compound	case	method	remark	initial-state Zn 1s core-level shift (CLS) from the mean Zn binding energy in the defect-free film [eV]	initial-state Zn 1s core-level binding energy shift relative to the same atom in the defect-free structure [eV]
amorphous InGaZnO4 (cooled at 270 K/ps)	Zn atom (bonded to 5 O; 3.86 Å from the defect) at an O vacancy holding one H (charge +1; as H on metal; the missing O was bonded to 2 In and 2 Zn; nearest metals Zn at 1.8 Å, Zn at 1.8 Å, In at 2.6 Å, In at 2.7 Å and Ga at 2.8 Å)	r2SCAN	not checked against measurements; a learned potential made the glass; without the cell's charged background, about 0.2 eV higher per unit of positive charge; with the core hole its sign may differ	0.17	-0.03
amorphous In-Ga-Zn oxide (In:Ga:Zn = 1:3:6)	Zn atom (bonded to 4 O; 3.91 Å from the defect) at an O vacancy holding two H (charge +2; as one H on metal and a hydroxyl; the missing O was bonded to 1 In, 1 Ga and 2 Zn; nearest metals Ga at 1.9 Å, Zn at 2.0 Å, Zn at 2.2 Å, In at 3.1 Å and Ga at 3.5 Å)	r2SCAN	not checked against measurements; a learned potential made the glass; without the cell's charged background, about 0.2 eV higher per unit of positive charge; with the core hole its sign may differ	-0.55	0.04
a-InGaZnO (In:Ga:Zn = 4:2:3)	Zn atom (bonded to 4 O; 3.63 Å from the defect) at an O vacancy holding one H (charge +1; as H on metal; the missing O was bonded to 3 In and 1 Zn; nearest metals In at 2.1 Å, In at 2.3 Å, Zn at 2.3 Å, In at 2.4 Å and Zn at 3.2 Å)	r2SCAN	not checked against measurements; a learned potential made the glass; without the cell's charged background, about 0.2 eV higher per unit of positive charge; with the core hole its sign may differ	0.32	0.03
In-Zn-O in the amorphous phase (In:Zn at. ratio 1:1)	Zn atom (bonded to 4 O; 2.31 Å from the defect) at interstitial H (charge +1; as a hydroxyl; nearest metals Zn at 2.2 Å, Zn at 2.3 Å, In at 2.4 Å, Zn at 2.8 Å and In at 2.9 Å)	r2SCAN	not checked against measurements; a learned potential made the glass; without the cell's charged background, about 0.2 eV higher per unit of positive charge; with the core hole its sign may differ	-0.11	0.06
a-InGaZnO (In:Ga:Zn = 5:1:6)	Zn atom (bonded to 4 O; 2.90 Å from the defect) at an O vacancy (charge 0; the missing O was bonded to 1 In, 1 Ga and 2 Zn; nearest metals Ga at 1.5 Å, In at 2.0 Å, Zn at 2.1 Å, Zn at 2.8 Å and Zn at 2.9 Å)	r2SCAN	not checked against measurements; a learned potential made the glass; with the core hole its sign may differ	-0.04	-0.03
a-InGaZnO (In:Ga:Zn = 2:1:1)	Zn atom (bonded to 4 O; 3.27 Å from the defect) at interstitial H (charge -1; as a hydroxyl; nearest metals Ga at 2.4 Å, In at 2.7 Å, In at 2.9 Å, Zn at 2.9 Å and In at 3.1 Å)	r2SCAN	not checked against measurements; a learned potential made the glass; the structure isn't a minimum in HSE06; it may ionize in a larger cell; metals trap two of the electrons, and in HSE06 such forms are almost never as stable as charge +1; includes a lasting rearrangement of the glass; without the cell's charged background, about 0.2 eV higher per unit of positive charge; with the core hole its sign may differ	-0.01	-0.10
amorphous Ga-Zn oxide (Ga:Zn = 1:5)	Zn atom (bonded to 5 O; to 4 O without the defect; 3.98 Å from the defect) at an O vacancy holding one H (charge +1; as H on metal; the missing O was bonded to 2 Ga and 1 Zn; nearest metals Ga at 1.7 Å, Zn at 1.8 Å, Ga at 3.0 Å, Zn at 3.5 Å and Zn at 3.5 Å)	r2SCAN	not checked against measurements; a learned potential made the glass; includes a lasting rearrangement of the glass; without the cell's charged background, about 0.2 eV higher per unit of positive charge; with the core hole its sign may differ	-0.21	-0.27
a-InGaZnO (In:Ga:Zn = 1:1:2)	Zn atom (neighbours O at 1.93, 1.93 and 2.06 Å; H at 1.71 Å; nearest metal Zn at 2.97 Å; 1.71 Å from the defect) at interstitial H (charge -1; as H on metal; nearest metals Zn at 1.7 Å, In at 1.9 Å, Zn at 3.2 Å, Ga at 3.3 Å and Ga at 3.3 Å)	r2SCAN	not checked against measurements; a learned potential made the glass; usually not the lowest form at this charge; without the cell's charged background, about 0.2 eV higher per unit of positive charge; with the core hole its sign may differ	0.27	0.31
a-InGaZnO (In:Ga:Zn = 1:3:2)	Zn atom (bonded to 5 O; 3.10 Å from the defect) at an O vacancy (charge +2; the missing O was bonded to 1 In, 1 Ga and 1 Zn; nearest metals Zn at 2.4 Å, In at 2.5 Å, Ga at 2.8 Å, Zn at 3.1 Å and Zn at 3.3 Å)	r2SCAN	not checked against measurements; a learned potential made the glass; without the cell's charged background, about 0.2 eV higher per unit of positive charge; with the core hole its sign may differ	-0.08	-0.02
a-InGaZnO (In:Ga:Zn = 2:1:2)	Zn atom (bonded to 4 O; 2.88 Å from the defect) at an O vacancy holding two H (charge 0; as two H on metals; the missing O was bonded to 1 In, 1 Ga and 2 Zn; nearest metals Zn at 2.0 Å, Zn at 2.0 Å, Ga at 2.5 Å, In at 2.8 Å and Zn at 3.1 Å)	r2SCAN	not checked against measurements; a learned potential made the glass; includes a lasting rearrangement of the glass; with the core hole its sign may differ	-0.24	-0.18
a-InGaZnO (In:Ga:Zn = 1:2:1)	Zn atom (bonded to 5 O; 3.20 Å from the defect) at an O vacancy holding one H (charge -1; as H on metal; the missing O was bonded to 1 In, 2 Ga and 1 Zn; nearest metals Ga at 1.6 Å, In at 1.8 Å, Ga at 2.1 Å, Zn at 2.6 Å and Zn at 3.6 Å)	r2SCAN	not checked against measurements; a learned potential made the glass; metals trap two of the electrons, and in HSE06 such forms are almost never as stable as charge +1; without the cell's charged background, about 0.2 eV higher per unit of positive charge; with the core hole its sign may differ	-0.37	-0.24
amorphous In-Ga-Zn oxide (In:Ga:Zn = 2:1:3)	Zn atom (bonded to 4 O; 3.57 Å from the defect) at an O vacancy (charge 0; the missing O was bonded to 1 In, 1 Ga and 2 Zn; nearest metals Ga at 1.7 Å, In at 1.9 Å, Zn at 2.0 Å, Zn at 2.6 Å and Ga at 2.8 Å)	r2SCAN	not checked against measurements; a learned potential made the glass; it may ionize in a larger cell; with the core hole its sign may differ	0.25	0.22
In-Zn-O in the amorphous phase (In:Zn at. ratio 1:3)	Zn atom (bonded to 3 O; 3.03 Å from the defect) at interstitial H (charge +1; as a hydroxyl; nearest metals Zn at 2.3 Å, In at 2.5 Å, Zn at 2.7 Å, Zn at 2.7 Å and Zn at 2.8 Å)	r2SCAN	not checked against measurements; a learned potential made the glass; includes a lasting rearrangement of the glass; without the cell's charged background, about 0.2 eV higher per unit of positive charge; with the core hole its sign may differ	0.57	0.01
a-InGaZnO (In:Ga:Zn = 2:2:1)	Zn atom (bonded to 4 O; 2.60 Å from the defect) at interstitial H (charge +1; as a hydroxyl; nearest metals Ga at 2.5 Å, Zn at 2.6 Å, In at 2.8 Å, In at 2.8 Å and In at 3.0 Å)	r2SCAN	not checked against measurements; a learned potential made the glass; without the cell's charged background, about 0.2 eV higher per unit of positive charge; with the core hole its sign may differ	0.01	0.40
In-Zn-O in the amorphous phase (In:Zn at. ratio 1:5)	Zn atom (bonded to 4 O; 3.99 Å from the defect) at an O vacancy (charge +2; the missing O was bonded to 4 Zn; nearest metals Zn at 2.1 Å, Zn at 2.5 Å, Zn at 2.6 Å, Zn at 2.7 Å and Zn at 3.7 Å)	r2SCAN	not checked against measurements; a learned potential made the glass; includes a lasting rearrangement of the glass; without the cell's charged background, about 0.2 eV higher per unit of positive charge; with the core hole its sign may differ	0.18	-0.01
a-InGaZnO (In:Ga:Zn = 1:1:4)	Zn atom (bonded to 4 O; 2.59 Å from the defect) at interstitial H (charge +1; as a hydroxyl; nearest metals Zn at 2.3 Å, Zn at 2.4 Å, Zn at 2.4 Å, Zn at 2.6 Å and Zn at 2.7 Å)	r2SCAN	not checked against measurements; a learned potential made the glass; includes a lasting rearrangement of the glass; without the cell's charged background, about 0.2 eV higher per unit of positive charge; with the core hole its sign may differ	-0.13	0.11